Computed values

* Br3GaMg [Pnma]: r2SCAN+rVV10 electron density of states mass 1.8 m_e, effective density of conduction states at 300 K 6.1e+19 per cm³, distance to the next conduction band 0.00 eV, hole mass 1.5 m_e, hole density of states mass 2.1 m_e, effective density of valence states at 300 K 7.9e+19 per cm³
* Ba2NbO6W [Fm-3m]: r2SCAN+U electron density of states mass 1.6 m_e, effective density of conduction states at 300 K 5.1e+19 per cm³, distance to the next conduction band of its spin 0.71 eV, hole mass 1.4 m_e, hole density of states mass 3.0 m_e, effective density of valence states at 300 K 1.3e+20 per cm³
* Fe2HfSnO6 [P1]: r2SCAN+U electron density of states mass 0.25 m_e, effective density of conduction states at 300 K 3.2e+18 per cm³, distance to the next conduction band of its spin 1.23 eV, distance to the conduction bottom of the other spin 0.08 eV, hole mass 19 m_e, hole density of states mass 14 m_e
* C16H13FO2S [P-1]: r2SCAN+rVV10 electron density of states mass 8.1 m_e, effective density of conduction states at 300 K 5.8e+20 per cm³, distance to the next conduction band 0.11 eV, hole mass 4.2 m_e, hole density of states mass 4.9 m_e, effective density of valence states at 300 K 2.7e+20 per cm³